Crystal	Symmetry	System	Method	Remark	Result
alpha-AlF3	R-3c	interstitial W	DD-RSH-CAM	this charge state isn't settled	nearest-neighbor W-F distance (charge state +5) 1.90 Å; nearest-neighbor W-F distance (charge state +4) 1.97 Å; nearest-neighbor W-F distance (charge state +3) 2.03 Å; nearest-neighbor W-F distance (charge state +2) 2.02 Å; nearest-neighbor W-F distance (charge state +1) 2.07 Å; nearest-neighbor W-F distance (charge state 0) 2.01 Å
CaF2	Fm-3m	interstitial W	DFT-r2SCAN	the guest may have taken a host atom's site	nearest-neighbor W-F distance (charge state +5) 1.92 Å